atomic O on the Si-terminated tetragonal MoSi2(112) surface, O coverage 4.8 atoms/nm² (4 per cell), most weakly bound adatom at its most stable site, the rest staying adsorbed / rev-vdW-DF2 / Δr_max of the host atoms (due to all O in the cell) 0.41 Å / host-lattice strain energy per cell due to all O atoms 1.50 eV
TS geometry for migration of atomic carbon into Nb(110), θ_C = 1.6 atoms/nm², between the lowest surface minimum and the lowest subsurface minimum at depth ≤ 2.15 Å / rev-vdW-DF2 / largest atomic displacement in the host lattice 0.38 Å / host-lattice strain energy 0.71 eV